Computed values

Pd2Ge (P63/mmc), under 4.5 GPa; LDA; N(E) within ~0.2 eV of E_F 0.514 states/eV per atom
CuSiO3 (Pmn21), at 2 GPa; PBE+D3(BJ); N(E) within ~0.2 eV of E_F 0.367 states/eV per atom
Ti3Ta3C4 (P3m1); PBE; N(E) within ~0.2 eV of E_F 0.606 states/eV per atom; spin polarisation in the vicinity of the Fermi level 9.64 %; maximum site-projected spin moment 0.331 Bohr magnetons
AlTa (Pm-3m); PBEsol; N(E) within ~0.2 eV of E_F 0.933 states/eV per atom; ⟨v_F⟩ 4.526 10⁵ m/s; energy relative to the CuPt-type phase 153.4 meV per atom
CsCl-type PdMg (Pm-3m); PBEsol; N(E) within ~0.2 eV of E_F 0.411 states/eV per atom
Hf (Ibam); r2SCAN; N(E) within ~0.2 eV of E_F 0.821 states/eV per atom; E − E_hcp 37.05 meV per atom
BiGaNi2 (Pmc21); PBEsol; N(E) within ~0.2 eV of E_F 0.344 states/eV per atom
NbZrSiGe (Pmm2); LDA; N(E) within ~0.2 eV of E_F 0.484 states/eV per atom
ordered Hf0.5Ti0.5N (P-6m2); LAK; N(E) within ~0.2 eV of E_F 0.264 states/eV per atom
ZrWSe4 (P-6m2), using the WMoSe4 cell parameters; LDA; N(E) within ~0.2 eV of E_F 0.376 states/eV per atom
Rh2LiAs (Fm-3m), under 12 GPa; PBEsol; N(E) within ~0.2 eV of E_F 0.490 states/eV per atom; ⟨v_F⟩ 3.186 10⁵ m/s
YIr2Si2 (I4/mmm); PBEsol; N(E) within ~0.2 eV of E_F 0.342 states/eV per atom; ħω_p (directional average) 4.432 eV; ħω_p,ab 3.815 eV; ω_p ∥ c 5.460 eV; orientation-averaged ρλ product 16.07 10⁻¹⁶ Ω m²; basal-plane ρλ 20.48 10⁻¹⁶ Ω m²